Computed values

r2SCAN+rVV10 run on In4Sb3Se [#121] finished: 11 component of the elastic stiffness tensor in Voigt notation = 55.0 GPa, 12 component of the elastic stiffness tensor in Voigt notation = 37.2 GPa, 13 component of the elastic stiffness tensor in Voigt notation = 35.5 GPa, 33 component of the elastic stiffness tensor in Voigt notation = 49.7 GPa, 44 component of the elastic stiffness tensor in Voigt notation = 12.0 GPa, 66 component of the elastic stiffness tensor in Voigt notation = 9.5 GPa